## CrF2 [P21/c], (010) surface, 4.6 Å film
DFT-HSE06 results
ionization potential (IP): 6.5 eV

## Ba2SrTi3O9 [Cmmm]
MACE-MPA-0 (machine-learned potential) results
E_form: -3.2 eV per atom